Computed values

PBEsol on HSE06 geometries predicts that a vanadium interstitial defect in silicon (charge +2, spin 3/2, about Td symmetry, nucleus: Si with 4 Si at 2.34 to 2.42 Å and 1 V at 2.48 Å, 2.48 Å from the atom with the most spin, mean of 4 alike) has an atomic spin population (Voronoi partitioning) of 0.048 electrons.

HSE06 predicts that the nitrogen–fluorine complex (N_{i}–F_{C}) in 4H-silicon carbide (4H polytype, charge +1, spin 1/2, on the hexagonal site of C, about Cs symmetry, nucleus: Si with 4 C at 1.88 to 1.90 Å, 3.02 Å from the atom with the most spin, mean of 2 alike) (remark: a lower, rearranged state exists) has an atomic spin population (Voronoi partitioning) of 0.000 electrons.